First-principles data

Compound, Case, Theory, Mixing enthalpy ΔH_mix with respect to GeP and SiP in the same 2D structure [meV per atom]
Si2GeP3, free-standing 2D crystal, MACE-MPA-0 (machine-learned potential), -2.515
Si5GeP6, free-standing 2D crystal, PBE, 4.969